First-principles data

At the DFT-r2SCAN level, diffusion of interstitial silicon in C (carbon) [Fd-3m] (path: the lowest for long-range travel, charge 0) (remark: a change of spin could lower the barrier; this method missed its lab check) shows a migration barrier at a hydrostatic volumetric strain of -1.5% of 6.545 eV, a migration barrier at a hydrostatic volumetric strain of +1.5% of 6.683 eV, a migration energy at -2% biaxial strain in the (001) plane for the most favorable orientation of 7.071 eV, a migration energy at +2% biaxial strain in the (001) plane for the most favorable orientation of 7.034 eV, a minimum hopping barrier among orientations at ε = -1% under uniaxial stress σ ∥ [110] of 6.512 eV and a minimum hopping barrier among orientations at ε = +1% under uniaxial stress σ ∥ [110] of 6.517 eV.
According to rev-vdW-DF2, an adsorbed F atom on the Pt(111) surface (2.1 F atoms/nm², most stable site) has a F height above the topmost atoms of the clean surface of 2.03 angstrom, a F–Pt nearest-neighbour distance of 1.98 angstrom and an atoms-in-molecules (AIM) charge of fluorine of -0.52 e.
According to harmonic transition-state theory on rev-vdW-DF2, the reaction CH3NHC* → CH3NC* + H* on Co(0001) (remark: this method missed its lab check on barriers) has a 200 °C forward rate constant, log10(k/s⁻¹) of 2.0, a 300 °C forward rate constant, log10(k/s⁻¹) of 3.8, a 400 °C forward rate constant, log10(k/s⁻¹) of 5.1 and a log10 kb (s⁻¹ per site, unit coverages) at 300 °C of 3.0.
At the CCSD(T)//ωB97X-D3(BJ) level, the gas-phase dissociation GeCl3Br → GeCl3 + Br (remark: not checked against measurements) shows a ΔE_diss(0 K) of 3.22 eV.
According to RPBE//rev-vdW-DF2, amidinate ligand loss from Al(CH3CH(CH2)CH3)(Me-amd)* to give Al(CH3CH(CH2)CH3)* and Me-amd* on Al/Ir-terminated IrAl(110) (Me-amd: N,N'-dimethylacetamidinate) has a forward barrier Ea,fwd, referenced to the adsorbed reactant of 0.69 eV.
According to detailed balance with unit sticking on rev-vdW-DF2, the CO2 adsorbate on the Hf/N-terminated HfN(100) facet (remark: this method missed its lab check on binding energies; the program warned about an electronic state) has a log10(k_des/s⁻¹) at 200 °C of -1.7, a log10(k_des/s⁻¹) at 300 °C of 1.4 and a log10(k_des/s⁻¹) at 400 °C of 3.5.
At the r2SCAN+rVV10 level, polar orthorhombic (Pca21) ZrO2 with Y on 6.25% of the cation sites and compensating vacancies on 1.56% of the O sites ((001) film at -1% biaxial strain, one quasi-random Zr30Y2O63 cell, single domain, axis 1 the long one and 3 along the polarization as counted from fluorite) (remark: not checked against measurements) shows a piezoelectric constant e33 of -1.23 C/m2, a piezoelectric constant e31 of -0.79 C/m2, a piezoelectric constant e32 of -1.82 C/m2, a piezoelectric constant e15 of -0.07 C/m2 and a piezoelectric constant e24 of 0.77 C/m2.
According to transition-state theory on optB88-vdW//r2SCAN+rVV10, the reaction Mo(C6H6)2 → C12H11Mo* + H* (by C-H scission, on the surface's metal atoms) at a full inhibitor layer of acetic acid (bound by AcOH → C2H3O2* + ½ H2; 5.6 per nm²) on clean (100) surface of TiN (1.78 nm² cell, gas at 10 Pa) (remark: not checked against measurements; a structure isn't fully relaxed; from a constrained structure, not a true saddle; the final products' energy is unknown; with estimated vibrations) has a log10 of the net rate per site in s⁻¹ at 150 °C, ignoring competing reactions of -45.5, a log10 of the net rate per site in s⁻¹ at 250 °C, ignoring competing reactions of -36.8 and a log10 of the net rate per site in s⁻¹ at 350 °C, ignoring competing reactions of -30.8.
According to rev-vdW-DF2, Al substituting for Hf in free-standing monolayer 1T-HfS2 has a preferred charge state when the Fermi level lies at the middle of the band gap of -1 e.
According to PBE0-D3(BJ)//ωB97X-D3(BJ), the gas-phase oxidative addition Ir(acac)(CO)2 + H2 → IrH2(acac)(CO)2 (acac: acetylacetonate) (remark: the same calculation in ωB97M-V missed its lab check on transition metals' reaction enthalpies) has a reaction enthalpy ΔHr (298 K) of 1.5 kJ mol⁻¹.
At the PBEsol on r2SCAN geometries level, a lattice C atom given an initial recoil energy in SiC (carborundum) [F-43m] (bonded to 4 Si, 184-atom cell at 0 K, kicked along [-0.08 -1 -0.75], 33° from pointing at a bonded neighbour, on a line that passes 0.5 Å from the C atom 3.0 Å ahead, one trajectory after a recoil of 29.7 eV) (remark: not checked against measurements) shows an excess potential energy ΔE_pot over the pristine lattice at the trajectory's highest-energy snapshot of 21.97 eV.
At the HSE06 on r2SCAN geometries level, a Zn atom (neighbours O at 1.89, 1.91, 2.12 and 2.15 Å; H at 1.71 Å; nearest metal Ga at 2.85 Å; 1.71 Å from the defect) at interstitial H (charge 0; as H on metal; nearest metals Zn at 1.7 Å, Zn at 1.7 Å, Ga at 2.5 Å, Zn at 2.9 Å and In at 3.4 Å) in a-In–Ga–Zn–O with cation ratio In:Ga:Zn = 1:3:6 (remark: a learned potential made the glass; the structure isn't a minimum in HSE06; the isotropic part lacks core polarization; this form is never the stable one in HSE06) shows an a_iso(⁶⁷Zn) of -60.5 MHz, a ⁶⁷Zn hyperfine tensor eigenvalue closest to zero of -40.5 MHz, an intermediate-magnitude principal value of the ⁶⁷Zn hyperfine tensor of -64.3 MHz and a ⁶⁷Zn hyperfine principal value (largest in magnitude) of -76.6 MHz.
According to r2SCAN-D4//ωB97X-D3(BJ), gaseous HCOF (name: formyl fluoride) (remark: not checked against measurements; the ion is at best metastable) has an electron affinity (adiabatic) of -0.42 eV and a vertical electron detachment energy of the anion of 0.83 eV.
At the scalar-relativistic r2SCAN level, a pair of neutral Ta atoms in vacuum (lowest electronic state found) shows an energy of the highest occupied orbital at an internuclear distance of 1.5 Å of -3.04 eV, an energy of the highest occupied orbital at an internuclear distance of 1.6 Å of -3.82 eV, an energy of the highest occupied orbital at an internuclear distance of 1.8 Å of -4.00 eV and an energy of the highest occupied orbital at an internuclear distance of 2 Å of -4.03 eV.
At the LAK ΔSCF on r2SCAN geometries level, a Zn atom (with a share of the trapped electrons; neighbours O at 2.01, 2.05 and 2.14 Å; nearest metal Ga at 2.42 Å; 3.24 Å from the defect) at interstitial H (charge -1; as a hydroxyl; nearest metals Zn at 2.4 Å, Zn at 2.6 Å, In at 2.8 Å, Zn at 3.2 Å and In at 3.3 Å) in low-density a-InGaZnO4 model with ρ = 5.53 g·cm⁻³ (remark: not checked against measurements; a learned potential made the glass; metals trap two of the electrons, and in HSE06 such forms are almost never as stable as charge +1; without the cell's charged background, about 0.2 eV higher per unit of positive charge) shows a Zn 2p XPS binding energy shift vs. the mean over Zn atoms in the defect-free film of -0.03 eV.
According to DFT-HSE06, the As(N) defect in wurtzite aluminium nitride [P6_3mc] (charge +2, spin 1, about Cs symmetry, nucleus: N with 4 Al at 1.85 to 1.91 Å, 3.13 Å from the atom with the most spin, mean of 2 alike) has a ¹⁴N A-tensor eigenvalue of smallest magnitude of 1.43 MHz, a ¹⁴N principal hyperfine coupling constant (middle by magnitude) of 1.45 MHz, a largest-magnitude principal component of the nitrogen-14 hyperfine interaction of 9.64 MHz and a core-polarization contribution to the ¹⁴N isotropic hyperfine coupling constant of -2.64 MHz.